r2SCAN gives Ba4Ir3Ag [Pm] a free-carrier plasma frequency of 1.59 eV, a Fermi velocity v$_{F}$ (rms) of 3.99 ×10⁵ m/s, a product of resistivity and mean free path of 82.9 ×10⁻¹⁶ Ω m², a lowest Drude plasma frequency of 0.90 eV, a largest intraband plasma frequency of 2.38 eV and a resistivity scaling figure of merit ρλ for the best axis of 40.6 ×10⁻¹⁶ Ω m².
r2SCAN gives Al$_{2}$CuRh [Cmme, #67] a free-carrier plasma frequency of 2.17 eV, a Fermi velocity v$_{F}$ (rms) of 5.38 ×10⁵ m/s, a product of resistivity and mean free path of 64.2 ×10⁻¹⁶ Ω m², a lowest Drude plasma frequency of 1.97 eV, a largest intraband plasma frequency of 2.43 eV and a resistivity scaling figure of merit ρλ for the best axis of 45.9 ×10⁻¹⁶ Ω m².
r2SCAN predicts that Bi$_{2}$PtPd$_{3}$ [Immm, #71] has a free-carrier plasma frequency of 4.20 eV, a Fermi velocity v$_{F}$ (rms) of 4.67 ×10⁵ m/s, a product of resistivity and mean free path of 14.8 ×10⁻¹⁶ Ω m², a lowest Drude plasma frequency of 3.78 eV, a largest intraband plasma frequency of 4.82 eV and a resistivity scaling figure of merit ρλ for the best axis of 10.9 ×10⁻¹⁶ Ω m².
r2SCAN gives LaCu5Ga2 [Immm] a free-carrier plasma frequency of 5.12 eV, a Fermi velocity v$_{F}$ (rms) of 6.30 ×10⁵ m/s, a product of resistivity and mean free path of 12.4 ×10⁻¹⁶ Ω m², a lowest Drude plasma frequency of 4.58 eV, a largest intraband plasma frequency of 6.05 eV and a resistivity scaling figure of merit ρλ for the best axis of 8.59 ×10⁻¹⁶ Ω m².